Calculated properties

Calculations on an In atom (bonded to 6 O at 2.10 to 2.48 Å) in a-In-Ga-O (cation ratio In:Ga = 1:2) (melt-quench model no. 7, without defects) with r2SCAN with semicore states (remark: such values missed their lab check, which had only other elements; a learned potential made the glass) yield a ¹¹⁵In NQCC (C_Q) of 375 MHz. Calculations on gaseous SnMe(CF3) (name: methyl(trifluoromethyl)tin) with G0W0@ωB97X-D3(BJ)//ωB97X-D3(BJ) (remark: not checked against measurements) yield a binding energy of occupied level 2, counted from the highest, with levels of like energy grouped of 10.6 eV, a binding energy of occupied level 3, counted from the highest, with levels of like energy grouped of 14.4 eV, a binding energy of occupied level 4, counted from the highest, with levels of like energy grouped of 14.4 eV, a binding energy of occupied level 5, counted from the highest, with levels of like energy grouped of 14.4 eV, a binding energy of occupied level 6, counted from the highest, with levels of like energy grouped of 14.8 eV and a binding energy of occupied level 7, counted from the highest, with levels of like energy grouped of 15.1 eV. With PBEsol on HSE06 geometries, we obtain for V_N–Hf_Al in wurtzite aluminium nitride (charge 0, spin 1, about Cs symmetry, nucleus: Hf with 4 N at 2.07 to 2.90 Å, part of the defect and with the most spin) a site spin magnetisation (Voronoi-cell integration) of 0.634 electrons. Calculations on the etch step (*N)2SiF2 + HCl(g) → (*N)SiClF2 + *NH (HCl breaking the Si-N back bond; once the site has reacted with 1 HF; the site also has a dative bond to *NH2) on β-phase Si3N4 (0001) surface functionalized with OH at 6.0 groups/nm² and NH at 6.0 groups/nm² (cell area 1.50 nm²) with r2SCAN+rVV10 (remark: a proton is already shared or passed in the adsorbed state; other bonds change too; the surface is metastable, as it has a lower form) yield a ZPE correction to E_ads (before reaction) of 0.14 eV. Calculations on a complex of one oxygen vacancy and 2 hydrogen atoms near the interface of Al2SiO5 on GaN(0001) (0.8 Å from the Ga-face GaN (0001) interface (interface 1) into the amorphous Al2SiO5) with TASK (remark: one site in one model; one charge is only metastable; the passivant doesn't stay bonded at the defect; its depth differs with its charge; the same calculation in HSE06 missed its lab check) yield a thermodynamic charge-state transition energy (+3/+2) from the valence band top of GaN of -0.84 eV. With HISS, we obtain for S on Si's site with added H near the interface of pseudomorphic Si0.75Ge0.25 on Si(001) (within Si0.75Ge0.25, 3.3 Å from interface no. 1) (remark: one site in one model; shallow levels aren't counted) a stable charge state across the Si0.75Ge0.25 band gap of 1 e. With PBEsol, we obtain for the band of the W-C stretch of C bonded to O and W (2 modes per cell) at the reacting site after the step W(CO)6 → W(CO)5* + CO* on bare Ru(0001) surface (1.0 nm² surface cell) (remark: the product may have lower forms) a bond length averaged over the stretching bonds of 2.043 Å. With DD-r2SCAN, we obtain for Be on B's site next to Si on B's site in BN [F-43m] (in its lowest form at each charge) (remark: not checked against measurements) an algebraically smallest eigenvalue of Pij, the elastic dipole tensor, in the 0 charge state (positive if the crystal expands) of 21.3 eV, a median of the three elastic dipole tensor eigenvalues for the defect with charge 0 (positive when the crystal tends to expand) of 23.2 eV and a maximum eigenvalue of the elastic dipole tensor Pij for q = 0 (positive = expansive) of 24.5 eV. Calculations on an isolated Cr adatom on Al(100) with transition-state theory on r2SCAN+rVV10 (remark: this method missed its lab check on barriers) yield an adatom hop rate per path along the easy diffusion direction at 25 °C of 20 s⁻¹, an adatom hop rate per path along the easy diffusion direction at 100 °C of 3800 s⁻¹, an adatom hop rate per path along the easy diffusion direction at 250 °C of 1.5e+06 s⁻¹ and an adatom hop rate per path along the easy diffusion direction at 400 °C of 4.2e+07 s⁻¹. With RPBE//r2SCAN+rVV10, we obtain for the etch step (*Si)SiBr3 + Br(g) → *Si• + SiBr4(g) (Br• breaking the last Si-Si back bond; once the site has reacted with 2 HBr) on Si(111):H with one H per top Si (1.15 nm² supercell) (remark: not checked against measurements; without the halogen atom's spin-orbit coupling) a pre-reaction adsorption energy, negative for a bound state of -0.21 eV and a ΔEr from isolated reactants to desorbed products of -2.96 eV. With r2SCAN, we obtain for As on Si's site next to a vacancy of Si in 4H-SiC [P63mc] (on the hexagonal site of Si and the quasi-cubic site of Si, net spin 1 μB at charge -2 and 0 μB at charge -3, in a metastable form at charge -2) (remark: such values missed their lab check) a PL FWHM (0 K, hole capture, initial charge -3) of 0.30 eV. With ωB97M-V//ωB97X-D3(BJ), we obtain for gaseous WO(OtBu)2 (name: bis(tert-butoxo)oxotungsten) (remark: not checked against measurements) an adiabatic electron affinity Eea of 0.47 eV. With r2SCAN on r2SCAN+rVV10 geometries, we obtain for a surface O atom (bonded to H and Zr, and to P of the adsorbate; 0.5 Å above the adsorbate-free surface's top heavy atom) beside reacted PCl3 (split into ClP (on O) and 2 × Cl (on Zr)) on hydroxylated m-ZrO2(-111) at a bridging OH coverage of 4.5 nm⁻² (at a coverage of 0.75/nm²) (remark: other products may be lower) a Bader effective charge of oxygen in the ground state of -1.39 e and a QTAIM charge of O in the presence of the core hole, including the hole's charge of -0.85 e. Calculations on an O atom (bonded to 1 Si at 1.60 Å and 1 Hf at 1.97 Å with an angle of 136°; 2.5 Å from the defect's centre; 0.8 Å into the amorphous SiO2 from the interface) at interstitial H (charge -1; 1.5 Å into the amorphous SiO2 from the interface) in a stack of monoclinic HfO2(001) film on an amorphous SiO2 substrate with r2SCAN ΔSCF on HSE06 geometries (remark: atoms' shifts narrowly missed their lab check; one small model of the interface; atoms move off their sites) yield an EB(O 1s, with defect) − EB(O 1s, same atom without defect) of -0.42 eV. Calculations on the reaction Ir(MeCp)(chd)* → Ir(cyclo[C(CH2)CHCHCHCH])(chd)* + H* on Ir(111) precovered with 5.6 CO per nm² (1.61 nm² cell, chd: 1,3-cyclohexadiene) with optB88-vdW//rev-vdW-DF2 (remark: the same calculation in rev-vdW-DF2 missed its lab check on clean surfaces' barriers; includes a transfer of charge that depends on the cell, and is probably overstated) yield an activation energy from the adsorbed reactant of 0.84 eV. Calculations on a Zn atom (bonded to 4 O; 3.71 Å from the defect) at an O vacancy (charge 0; the missing O was bonded to 4 In; nearest metals In at 1.7 Å, In at 2.0 Å, In at 2.5 Å, In at 2.9 Å and Zn at 3.7 Å) in amorphous indium gallium zinc oxide with an atomic ratio of In:Ga:Zn = 10:1:1 with r2SCAN (remark: not checked against measurements; a learned potential made the glass; with the core hole its sign may differ) yield an initial-state contribution to the Zn 1s binding energy shift from the average over Zn atoms in the defect-free film of 0.01 eV and a Zn 1s binding energy shift without final-state effects, relative to the same atom in the absence of the defect of 0.00 eV. Calculations on the ligand transfer F* + SiHCl3 → Cl* + SiHFCl2, which hands Cl to a top Li atom (originally bonded to 5 F) on LiF(100) (1.18 nm² cell) with r2SCAN+rVV10 yield a zero-point energy correction to the pre-reaction adsorption energy of 0.01 eV and a ΔE_ZPE for the reaction, from isolated reactants to isolated products of 0.01 eV. Calculations on an O atom (bonded to 4 In at 2.15 to 2.20 Å) in a-In-Zn-O (cation ratio In:Zn = 1:2) (melt-quench model no. 4, without defects) with LAK on r2SCAN geometries (remark: such values missed their lab check; a learned potential made the glass) yield a ¹⁷O QCC (C_Q) of -0.42 MHz. Calculations on the reaction C2H5* → H* + C2H4(g) (β-hydride elimination; the group's β H atom goes to a surface P atom that is bonded to its site) at two bonded surface atoms (In-C2H5 and bare P) on otherwise clean InP(111)A (2×2) (1.80 nm² supercell) with transition-state theory on rev-vdW-DF2//r2SCAN+rVV10 (remark: not checked against measurements; its electronic state is in doubt) yield a base-10 logarithm of the barrier-crossing rate constant in s⁻¹ at 400 °C of 4.3, a base-10 logarithm of the barrier-crossing rate constant in s⁻¹ at 550 °C of 5.9 and a base-10 logarithm of the barrier-crossing rate constant in s⁻¹ at 700 °C of 6.9. Calculations on an O atom (bonded to 2 Ga and 2 Zn; 2.92 Å from the defect) at interstitial H (charge +1; as a hydroxyl; nearest metals Zn at 2.3 Å, Ga at 2.6 Å, Ga at 2.6 Å, Zn at 2.6 Å and Zn at 2.7 Å) in amorphous Ga-Zn oxide (Ga:Zn = 1:1) with r2SCAN (remark: not checked against measurements; a learned potential made the glass; without the cell's charged background, about 0.2 eV higher per unit of positive charge; with the core hole its sign may differ) yield an initial-state contribution to the O 1s binding energy shift from the average over O atoms in the defect-free film of -0.03 eV and an O 1s binding energy shift without final-state effects, relative to the same atom in the absence of the defect of 0.03 eV. Calculations on grain boundary diffusion of Ti along the Σ3(112)[1-10] symmetric tilt boundary of fcc Cu with PBEsol (remark: the same calculation in r2SCAN missed its lab check) yield a Q along [1-10] (formation + migration) of 1.41 eV, a Q along [11-1] (formation + migration) of 1.86 eV, an activation energy difference relative to bulk diffusion, along the easiest direction of -0.57 eV and an activation energy in the easiest direction minus the bulk value, plus the segregation energy of -0.76 eV. Calculations on F_i–Sc_Ga in wurtzite gallium mononitride [P63mc] (charge 0, spin 1/2, about Cs symmetry, nucleus: Sc with 1 F at 1.94 Å and 4 N at 2.04 to 2.46 Å, part of the defect, 3.12 Å from the atom with the most spin) with PBEsol on HSE06 geometries (remark: not checked against measurements; this charge is never the stable one) yield a ⁴⁵Sc quadrupolar coupling constant CQ of -50.4 MHz. Calculations on an O atom (neighbours Ga at 1.84 Å (which has 5 O), In at 2.06 Å (7 O), In at 2.13 Å (6 O)) in a-In-Ga-O (cation ratio In:Ga = 2:1) (quenched, defect-free, sample ID 2, 1 eV broadening applied, energy calibrant: measured ZnO peak) with r2SCAN with a full core hole (remark: such values missed their lab check; a learned potential made the glass) yield an oxygen K-edge XAS onset (0.25 Mb cross-section threshold) of 531.87 eV, an O K-edge absorption centroid position in the 528–548 eV window of 538.88 eV, an O K-edge XANES peak energy (peak 1 of 4) of 533.3 eV, an O K-edge absorption peak energy (2nd of 4 peaks) of 535.2 eV, an O K-edge XAS peak energy E_peak (3rd of 4) of 540.7 eV and a 4th peak energy in O K-XANES (of 4 peaks) of 543.7 eV. Calculations on an intermediate of the gas-phase ligand exchange PtH2(CH3)Cp + AlH3 → PtH3Cp + AlH2(CH3) (spin singlet, original and newly formed bonds coexisting) with PBE0-D3(BJ)//ωB97X-D3(BJ) (remark: not checked against measurements) yield an enthalpy relative to the separated reactants at 298 K of -37.8 kJ mol⁻¹.